DFT results

orthorhombic LiAg$_2$VO$_4$(110) slab (Pmn2$_1$, #31) by r²SCAN => ionization potential 5.54 eV
orthorhombic magnesium orthosilicate (Mg$_2$SiO$_4$) (Imma, #74), (110) facet by r²SCAN => ionization potential 5.72 eV
monoclinic Cs$_5$AgS$_2$(010) slab (P2$_1$/c, #14) by r²SCAN => ionization potential 2.60 eV
monoclinic Na$_2$Sn$_2$Se$_3$(20$\bar{1}$) slab (C2/c, #15) by r2SCAN+rVV10 => ionization potential 4.92 eV
monoclinic KMo$_3$O$_8$(001) slab (C2/c, #15) by r2SCAN+U => ionization potential 4.99 eV
tetragonal BaGeAs$_2$(110) slab (I$\bar{4}$2d, #122) by r²SCAN => ionization potential 3.81 eV
rhombohedral Al$_3$CrO$_6$(0001) slab (R$\bar{3}$, #148) by r2SCAN+U => ionization potential 5.95 eV
beta′-As2Te3 (P21/m), (001) surface by r2SCAN+D4 => ionization potential 4.92 eV
Ca2SiO4 (Fd-3m), (110) surface by r²SCAN => ionization potential 4.56 eV
In2GeS (I-42d), (110) surface by r2SCAN+rVV10 => ionization potential 5.01 eV
cubic Li$_6$Ta$_3$Cl$_{13}$(100) slab (Fm$\bar{3}$m, #225) by r²SCAN => ionization potential 5.33 eV
CoCO3 (R-3c), (10-14) surface by r²SCAN => ionization potential 6.04 eV
rhombohedral Fe$_6$WO$_{12}$(0001) slab (R$\bar{3}$, #148) by r²SCAN => ionization potential 6.47 eV
ZrO2 (P-62m), (10-10) surface by r²SCAN => ionization potential 7.71 eV
monoclinic Mg$_2$(BO$_3$)(OH) (P2$_1$, #4), (100) facet by r2SCAN+rVV10 => ionization potential 6.03 eV
trigonal Mn$_4$Ta$_2$O$_9$(0001) slab (P$\bar{3}$c1, #165) by r2SCAN+U => ionization potential 4.37 eV
orthorhombic boron trioxide (B$_2$O$_3$) (Pbcn, #60), (110) facet by r²SCAN => ionization potential 8.24 eV
cubic perovskite sodium antimonate(211) slab by r²SCAN => ionization potential 6.72 eV
spinel V$_3$O$_4$(100) slab by r²SCAN => ionization potential 3.02 eV
cubic beryllium chromite (BeCr$_2$O$_4$) (Fd$\bar{3}$m, #227), (100) facet by r²SCAN => ionization potential 4.88 eV
rhombohedral niobium(III) oxide (Nb$_2$O$_3$) (R$\bar{3}$, #148), (10$\bar{1}$1) facet by r²SCAN => ionization potential 4.57 eV
Zr2(CN2)N2 (P63/mmc), (10-10) surface by r²SCAN => ionization potential 5.72 eV
K3LiGe2Si2 (Pnma), (001) surface by r²SCAN => ionization potential 2.39 eV
tetragonal Ga$_2$GeS(110) slab (I$\bar{4}$2d, #122) by r2SCAN+rVV10 => ionization potential 5.14 eV
CsAgI2 (Cmcm), (001) surface by r²SCAN => ionization potential 5.61 eV
LaAsS (Pnma), (100) surface by r2SCAN+rVV10 => ionization potential 5.29 eV
Mg5Si2O8F2 (P21/c), (10-2) surface by r²SCAN => ionization potential 5.64 eV
(H3O)LiSO4 (Pna21), (100) surface by r²SCAN => ionization potential 7.61 eV
cubic aluminum nitride (AlN) (F$\bar{4}$3m, #216), (110) facet by r2SCAN+rVV10 => ionization potential 5.85 eV [measured: AlN (P63mc): ionisation energy 9.5 eV (air-exposed epitaxial film, unchanged after sputter and anneal, synchrotron ARUPS)]
tetragonal barium thioaluminate (BaAl$_2$S$_4$) (I422, #97), (100) facet by r²SCAN => ionization potential 6.43 eV
scheelite-type calcium molybdate(001) slab (I4$_1$/a, #88) by r²SCAN => ionization potential 7.74 eV
monoclinic AlWO$_4$(20$\bar{1}$) slab (C2/m, #12) by r²SCAN => ionization potential 5.73 eV